First-principles data

Hf<sub>15</sub>ZrO<sub>32</sub> (P1, triclinic) / DFT (r2SCAN) / total magnetic moment per atom: 0.00 Bohr magnetons per atom
VFe<sub>4</sub>Co (P4/mmm, tetragonal) / DFT (r2SCAN) / total magnetic moment per atom: 1.74 Bohr magnetons per atom
geikielite (magnesium titanate) / optB86b-vdW / total magnetic moment per atom: 0.00 Bohr magnetons per atom
Ti5Mn4In (P4/mmm) / DFT (r2SCAN) (remark: the magnetic order is undecided) / total magnetic moment per atom: 0.21 Bohr magnetons per atom
Th<sub>2</sub>Cu<sub>2</sub>In (Cmmm, orthorhombic) / DFT-PBEsol / total magnetic moment per atom: 0.00 Bohr magnetons per atom
Zn<sub>2</sub>TiON<sub>2</sub> (P6<sub>3</sub>mc, hexagonal) / DFT (r2SCAN) / total magnetic moment per atom: 0.00 Bohr magnetons per atom
Cu2CdSnSeS3 (Cm) / DFT (r2SCAN) / total magnetic moment per atom: 0.00 Bohr magnetons per atom
Si7C (P-43m) / r²SCAN+rVV10 / total magnetic moment per atom: 0.00 Bohr magnetons per atom
CaIn<sub>2</sub>Se<sub>4</sub> (Cccm, orthorhombic) / r²SCAN+rVV10 / total magnetic moment per atom: 0.00 Bohr magnetons per atom
Ti<sub>8</sub>O<sub>2</sub>N<sub>3</sub> (C2/m, monoclinic) / DFT (r2SCAN) / total magnetic moment per atom: 0.00 Bohr magnetons per atom
α-potassium erbium tungstate / DFT (r2SCAN) (remark: 4f moments left out) / total magnetic moment per atom: 0.00 Bohr magnetons per atom
Bi16O25 (I-42m) / DFT (r2SCAN) / total magnetic moment per atom: 0.05 Bohr magnetons per atom